Simulation summary

compound, space group, theory, result
Sc3Zr2In3, P63/mcm, r2SCAN, bulk modulus 79 GPa
Ga4C3, R-3m, r2SCAN, bulk modulus 149 GPa
AgGaSiO4, R3c, PBEsol, ρ 3.46 g/cm^3; energy relative to the most stable decomposition products 118 meV per atom
Cs2AgYBr6, Fm-3m, HSE06, magnetic moment 0.0 μB/atom